Computed values

- rhombohedral Re3ZrS4Te4 [No. 160]: MACE-MPA-0 (machine-learned potential) bulk modulus B 56 GPa
- tetragonal Nb-W-Mo compound NbW5Mo2 [No. 131]: PBEsol density of states N(E) averaged over approximately E_F ± 0.4 eV 0.472 states/eV per atom, G_VRH 145.5 GPa, Hill-averaged Young's modulus 375.0 GPa, maximum phonon frequency at Γ (simulation cell) 280.5 cm⁻¹, ΔE relative to the I4/mmm configuration 1.972 meV atom⁻¹, polycrystalline Poisson's ratio ν (Hill average) 0.289
- monoclinic InBiSb2S3Te3 [No. 8], Cm site ordering, fraction of unlike pairs = 100%: vdW-DF-C09 (remark: doubtful: it includes the strain energy of another functional's geometry) ΔE relative to the Pm configuration -2.479 meV atom⁻¹
- orthorhombic Fe-Co-Pd compound Fe5CoPd4 [No. 65]: PBEsol cell parameter a 3.753 Å, lattice parameter b 18.54 Å, lattice parameter c 3.655 Å, density 9.975 g/cm^3, mean nearest-neighbour distance 2.567 Å
- orthorhombic calcium osmium nitride CaOsN3 [No. 63]: r2SCAN density of states N(E) averaged over approximately E_F ± 0.2 eV 0.418 states/eV per atom
- cubic Fe-Rh-Pd-Ga compound FeRhPdGa [No. 216]: r2SCAN volume 13.8 A^3/atom
- hexagonal dihafnium sulfide (Hf2S) [No. 194], uniaxially strained by -0.8% along [1-100]: PBEsol volume 18.8 A^3/atom
- monoclinic SbAlCl6 [No. 12], biaxially strained by -1% in the (010) plane: HSE06+D3 volume 31.9 A^3/atom
- tetragonal platinum aluminum germanide Pt5AlGe [No. 123]: r2SCAN elastic stiffness c33 303.3 GPa, elastic stiffness c44 97.42 GPa, polycrystalline Poisson's ratio ν (Hill average) 0.329, polycrystalline longitudinal sound velocity 4.524 km/s, polycrystalline transverse sound velocity 2.283 km/s, Debye temperature from elastic wave velocities 305.4 K
- LuScSe2 [P-3m1]: rMS-RPBEl density of states N(E) averaged over approximately E_F ± 0.4 eV 0.418 states/eV per atom
- rhombohedral antimony telluride, applied [11-20]–[1-100] shear of +2.4%: M06-SX computed E_g 0.47 eV [observed: unstrained Sb2Te3 (R-3m): band gap = 0.3 eV (300 K)]
- Pt5Se9Te [Cm], -1.2% uniaxial strain along [001]: rev-vdW-DF2 volume 21.0 A^3/atom
- C12H8AgN5O3 [C2], at 4 GPa: HISS m_e* 1.56 m_e
- LuAlO3 [R3m]: HSE06 photon energy at which the absorption coefficient reaches 10 μm⁻¹ 6.934 eV, reflectivity at 589 nm 10.19 %, real part of the complex refractive index at 589 nm 1.938, k (589 nm) 0.000, real part of the complex refractive index at 193 nm 2.393, k (193 nm) 0.024 [observed: LuAlO3 (Pnma): refractive index = 1.94 (298 K, Ce-activated)]
- monoclinic C5H5ClIN [No. 11], uniaxially strained by -2.25% along [001]: GW (G0W0@r2SCAN) computed E_g 4.64 eV
- triclinic ZnCdMnNbO6 [No. 1], spins antiparallel between neighbouring (001) planes: r2SCAN largest local spin magnetic moment μ_spin 3.379 Bohr magnetons, total energy relative to the ferromagnetically initialized calculation 0.00 meV per Mn atom